tetragonal YbSi2(107) surface (space group #141) by r2SCAN+rVV10 → surface formation energy 1.14 J/m^2
trigonal Ba2Sc2Cu7 (space group #164) by r2SCAN → E_form -0.08 eV/atom
monoclinic TlBaOBr (space group #12) by DD-r2SCANH with spin-orbit coupling → Eg^dir − Eg (DD-r2SCANH) 0.13 eV
ZnGeO3 ilmenite by HSE06 → calculated smallest direct band-gap energy Eg,dir 4.64 eV, volumetric mass density 6.25 g/cm^3, formation energy ΔEcp relative to the most competing phases 37 meV atom⁻¹
orthorhombic CsSnI3 (space group #63) by r2SCAN+rVV10 → volumetric mass density 4.81 g/cm^3, formation energy ΔEcp relative to the most competing phases 15 meV atom⁻¹, cohesive energy 2.78 eV/atom
hexagonal Rb2PtH6 (space group #186), substitutional Ba on the Rb site by the study of a defect in HSE06 (on r2SCAN's structures) → donor charge transition level below the conduction band edge in HSE06 0.63 eV, min(ET − EV, EC − ET) for the deepest defect level in HSE06 0.63 eV
hexagonal AuNbS2 (space group #187) by PBE → net magnetic moment μ 0.00 Bohr magnetons per atom
rhombohedral HgSb2F12(0001) surface (space group #148) by r2SCAN+rVV10 → ionisation energy I at the semilocal level 11.03 eV, semi-local DFT electron affinity (EA) 7.35 eV
orthorhombic RbLaV2O7 (space group #38) by r2SCAN → E_form -2.85 eV/atom
tetragonal TiRh (space group #123) by r2SCAN+rVV10 → E_form -0.79 eV/atom; vs lab value: TiRh (phase not stated): formation enthalpy = -143 kJ/mol (calorimetry at 1400 K, high-temperature mixing calorimetry)
rhombohedral DyPaO4 (space group #166) by r2SCAN (remark: 4f levels left out) → calculated VBM–CBM gap 3.63 eV
VN on 2.6 nm HfO2 and 0.4 nm SiO2, oxygen plane with 2 N by PBE → threshold voltage (Vt) -0.253 V, log₁₀(J_gate) -3.15 A/cm², effective workfunction 3.95 eV, work of separation W_sep 5.32 J/m^2